First-principles data

CCSD(T)//ωB97X-D3(BJ) predicts that gaseous Si(GeH3)Cl3 (name: trichloro(germyl)silane) (remark: not checked against measurements) has an adiabatic ionization energy of 9.66 eV, an adiabatic electron affinity of 0.55 eV and an anion vertical detachment energy of 2.73 eV.
ωB97M-V/SMD//B3LYP-D4 gives the intermediate in the aqueous cleavage of the Si-H bond of Si(OSiH3)2(SiH3)-H (a cluster model of silicon's native oxide) by HF (3 further explicit waters, etchant at 1 mol/L, associative path; at this point: adduct) a Si-H Wiberg bond order (bond to the leaving group) of 0.84, an intrinsic atomic orbital charge on the central Si of 1.25 e, an intrinsic atomic orbital charge on the leaving H of -0.21 e and a Si-F Wiberg bond order (new bond) of 0.44.
r2SCAN+rVV10 gives an inhibitor layer of acetylacetone (enol) (bound by Hacac → C5H7O2* + ½ H2) on clean tungsten (110) surface (1.48 nm² supercell, coverage of 0.7 molecules/nm²) (remark: this form may be reached only by further steps) a fraction of the surface covered by the molecules' van der Waals spheres of 0.25, a diameter of the widest opening of 7.8 Å and a mean height of the molecules' top atoms above the surface of 4.1 Å.
r2SCAN-D4//ωB97X-D3(BJ) predicts that the gas-phase dipolar dissociation e⁻ + Au(N2) → N2⁺ + Au⁻ + e⁻ (remark: not checked against measurements) has a thermochemical threshold energy at 0 K of 13.34 eV.
transition-state theory on optB88-vdW//r2SCAN+rVV10 gives the reaction C6H11* + H2 → C6H12 + H* at a full inhibitor layer of 3-hexyne (bound by hexyne + H* → C6H11*; 2.8 per nm²) on native copper oxide modeled as Cu2O(100) with 5.6 bridging OH nm⁻² (10 Pa gas pressure, 1.43 nm² cell) (remark: r2SCAN+rVV10 missed its lab check on layers' densities and losses; a spin crossing wasn't calculated; with estimated vibrations) a log10 of the rate constant of the reaction from the adsorbed state in s⁻¹ (250 °C) of -7.6.
ωB97M-V//ωB97X-D3(BJ) gives gaseous Hf(MeCp)2(OMe) (name: methoxobis(methylcyclopentadienyl)hafnium) a change in the cation's energy on relaxing from the neutral's geometry of -0.11 eV.
B3LYP-D4/C-PCM predicts that TS1 for aqueous H2SO4-assisted Si–O hydrolysis of the SiO2 model cluster Si(OH)2F-OSi(OH)3 (3 further explicit waters, etchant at 1 mol/L, its parts already together, associative path; at this point: Si-O forms) has a Si-O distance (bond to the leaving group) of 1.621 Å, a magnitude of the imaginary frequency of 168 cm-1, a Si-O distance (forming bond) of 2.320 Å and an angle between the forming bond and the bond to the leaving group of 82 degrees.
RPBE on rescaled r2SCAN geometries predicts that an isolated 0.88 nm thick (100) slab of cubic CoSi [P213] (at 300 K, transport along the less conducting in-plane <100> axis, 16 atomic layers thick, two Co/Si surfaces each cut 0.87 Å above the adjacent Co/Si layer) (remark: not checked against measurements; functionals differ widely on its moments) has a ballistic conductance per width of 4.03 G₀/nm, a ballistic conductance per cross-sectional area of 0.351 ×10¹⁵ S/m², a ratio to the bulk's ballistic conductance per area of 4.66, a ratio to the bulk's conductivity (at the same constant relaxation time) of 3.93 and a share of the ballistic conductance in the better-conducting spin channel of 56 %.